AlAs(001) with a NiSi overlayer
functional: r2SCAN
interface energy: 1.50 J/m2

Ni2B(101)/KrF2(101) interface
functional: r2SCAN+rVV10
remark: this method failed a lab check: work of separation
interfacial work of separation: 3.15 J/m2

HfTe3(001)/InN(11-20) interface
functional: r2SCAN+rVV10
shortest film–substrate distance: 2.19 Å
interface dipole (ID): -0.14 eV

crystalline Ru3Pd deposited on a-Al2O3, with 7 O/nm² at the interface
functional: r2SCAN
remark: a learned potential made the glass
work function of the separated electrode: 6.133 eV
W_sep (unrelaxed): 1.455 J/m2

ZnO(10-10)/YScO3(110) heterointerface
functional: r2SCAN+rVV10 with HSE06 band edges
valence band offset (ZnO relative to YScO3): 1.26 eV
conduction band offset (ZnO relative to YScO3): -2.52 eV

Fm-3m PbTe(100) on Pn-3m SiC2N4(100)
functional: r2SCAN+rVV10
interfacial work of separation: 0.33 J/m2
shortest film–substrate distance: 2.34 Å
interface dipole (ID): -2.08 eV

P-6m2 TaN(10-11) on Pnma MoO3(100)
functional: r2SCAN+rVV10
shortest film–substrate distance: 1.82 Å
interface dipole (ID): -2.36 eV

Ge(110) with a TiNi2Ga overlayer
functional: r2SCAN
interface energy: 0.59 J/m2

KTa0.5Sb0.5O3/KNbO3, strained to SrTiO3 (001)
functional: a dielectric-dependent hybrid + spin-orbit coupling
valence band offset (KTa0.5Sb0.5O3 relative to KNbO3): -0.560 eV
calculated bandgap of KTa0.5Sb0.5O3: 5.484 eV
calculated bandgap of KNbO3: 2.983 eV

CdZnTe2(001) with a Ti2Cu3 overlayer
functional: r2SCAN
interface energy: 0.34 J/m2

6H-SiC(000-1) with an ErGa2 overlayer
functional: r2SCAN
interface energy: 1.59 J/m2

Hf(10-11) contact on RuSb2(010)
functional: r2SCAN+rVV10 with HSE06 band edges
remark: this method failed a lab check: a barrier's change between two metals on one substrate
Schottky barrier Φ_n: -0.11 eV
Schottky barrier Φ_p: 0.63 eV

YIr2 on 4H-SiC(0001)
functional: r2SCAN with HSE06 band edges
remark: this method failed its lab check
Schottky barrier Φ_n: 0.32 eV
Schottky barrier Φ_p: 2.82 eV

Pmmn Cu3Sn(001) on Fm-3m ScS(100)
functional: r2SCAN+rVV10
interfacial work of separation: 1.08 J/m2
shortest film–substrate distance: 2.78 Å
contact potential difference Φ(Cu3Sn) − Φ(ScS): 1.86 eV

TiAl(101)/YOF(0001) interface
functional: r2SCAN+rVV10
shortest film–substrate distance: 2.10 Å
interface dipole (ID): 1.50 eV

NdAlO3(10-14)/CdZnTe2(100) [zincblende (110)] interface
functional: r2SCAN+rVV10
interfacial work of separation: 0.77 J/m2
shortest film–substrate distance: 1.96 Å
interface dipole (ID): -0.65 eV

F-43m CdTe(110) on P-4m2 InGaSb2(100) [zincblende (110)]
functional: r2SCAN+rVV10 with HSE06 band edges
remark: not checked against measurements
valence band offset (CdTe relative to InGaSb2): -0.87 eV
conduction band offset (CdTe relative to InGaSb2): 0.31 eV

Pt(111) bonded to YF3(111)
functional: r2SCAN+rVV10
remark: this method failed a lab check: a work of adhesion's change between two substrates
interfacial work of separation: 0.56 J/m2
work of adhesion (capped at twice the metal surface energy): 0.56 J/m2
Young's contact angle: 137 °

Al3Mn deposited on a-SiO2
functional: r2SCAN with HSE06 band edges
remark: a learned potential made the glass; doubtful
Schottky barrier Φ_p: 5.357 eV

I-42d ZnGeP2(110) on P-4m2 Ga2AsP(100) [zincblende (110)]
functional: r2SCAN+rVV10
interfacial work of separation: 1.99 J/m2
shortest cross-interface distance d_min: 2.34 Å
interfacial dipole step Δ_dip: 0.15 eV

Cu(110) contact on PbO(100)
functional: r2SCAN+rVV10 with HSE06 band edges
remark: this method failed a lab check: a barrier's change between two metals on one substrate
Schottky barrier Φ_n: 0.80 eV
Schottky barrier Φ_p: 2.10 eV

largely disordered PtTl on amorphous ZrO2 with 2 O/nm² between them
functional: r2SCAN
remark: a learned potential made the glass
work function of the separated electrode: 4.572 eV
W_sep (unrelaxed): 1.637 J/m2

Fe2B(001) contact on MgI2(0001)
functional: r2SCAN+rVV10 with HSE06 band edges
remark: this method failed a lab check: a barrier's change between two metals on one substrate
Schottky barrier Φ_n: 2.62 eV
Schottky barrier Φ_p: 1.52 eV

crystalline Pt3Ti deposited on a-ZrO2
functional: r2SCAN
remark: a learned potential made the glass
work function of the separated electrode: 4.163 eV
W_sep (unrelaxed): 3.619 J/m2